First-principles data

1. NdNi2P2 [I4/mmm]: r2SCAN resistivity–mean free path product along the worst axis 16.3 ×10⁻¹⁶ Ω m²
2. CaCoRu2B2 [Cmmm]: r2SCAN resistivity–mean free path product along the worst axis 22.0 ×10⁻¹⁶ Ω m²
3. MgCo2Sn2 [Pmmn]: r2SCAN resistivity–mean free path product along the worst axis 32.1 ×10⁻¹⁶ Ω m²
4. CeSi2 [I41/amd]: r2SCAN resistivity–mean free path product along the worst axis 13.7 ×10⁻¹⁶ Ω m², charge-current spin polarization Pj -35 %
5. SrPd4Au8 [I4/mmm]: r2SCAN resistivity–mean free path product along the worst axis 18.7 ×10⁻¹⁶ Ω m²
6. YRhGa6 [P4/mmm]: r2SCAN resistivity–mean free path product along the worst axis 19.0 ×10⁻¹⁶ Ω m²
7. ThCu6 [Pnma]: r2SCAN resistivity–mean free path product along the worst axis 19.3 ×10⁻¹⁶ Ω m²
8. RhZn2Ge2 [C2/m]: r2SCAN resistivity–mean free path product along the worst axis 30.9 ×10⁻¹⁶ Ω m²
9. Sc2Mg3Fe2 [Cmmm]: r2SCAN resistivity–mean free path product along the worst axis 126 ×10⁻¹⁶ Ω m²
10. LaTe2 [Pma2]: r2SCAN+rVV10 resistivity–mean free path product along the worst axis 996 ×10⁻¹⁶ Ω m²
11. Ca6Cu2Si7 [C2/m]: r2SCAN resistivity–mean free path product along the worst axis 210 ×10⁻¹⁶ Ω m²
12. TiTaB4 [Immm]: r2SCAN resistivity–mean free path product along the worst axis 9.35 ×10⁻¹⁶ Ω m²